Computed values

4H-SiC, V_{Si}-O_{i} associate, lowest formation energy configuration for each q
functional: DFT-r2SCAN
remark: not checked against measurements
relaxation volume (charge -1, Fermi level at the valence band top): 1.5 Å³
relaxation volume (charge -1, Fermi level at the conduction band bottom): 1.2 Å³
slope of the formation energy with tensile biaxial strain in the (001) plane (charge -1, Fermi level at the valence band top): 96 meV/%
slope of the formation energy with tensile strain under uniaxial stress along [100] (charge -1, Fermi level at the valence band top, minimum over orientations): -22 meV/%
slope of the formation energy with tensile strain under uniaxial stress along [100] (charge -1, Fermi level at the valence band top, maximum over orientations): 160 meV/%

diamond cubic Si in Fd-3m, interstitial vanadium (V, which isn't a vacancy), in its lowest form at each charge
functional: DFT-HSE06
remark: the spin is unsure
relaxation volume (charge +1, Fermi level at the valence band top): 7.3 Å³
relaxation volume (charge +1, Fermi level at the conduction band bottom): 4.5 Å³
slope of the formation energy with tensile biaxial strain in the (001) plane (charge +1, Fermi level at the valence band top): -56 meV/%
slope of the formation energy with tensile strain under uniaxial stress along [110] (charge +1, Fermi level at the valence band top): -26 meV/%